compound	symmetry	functional	density [g/cm³]	cohesive energy [eV/atom]	experimental value
BiF3	Pm-3m	DFT (r2SCAN)	4.76	3.73	BiF3 (cubic D03 type, Fm-3m): density = 8.73 g/cm³; BiF3 (phase not stated): cohesive energy = 3.47 eV per atom (heats of formation)